We ran HSEsol on a neutral Mo vacancy in Ta3W2Mo in Pm (36-atom cell) and found that its DOS within ~0.4 eV of E_F is 0.677 states/eV per atom.

When a substitutional bismuth impurity at the cadmium site (Bi_Cd) (site 1 of 2) in Cd4SnSe5 in #12 (1-in-12 replacement) is calculated with HSE06, the DOS within ~0.4 eV of E_F is 0.083 states/eV per atom.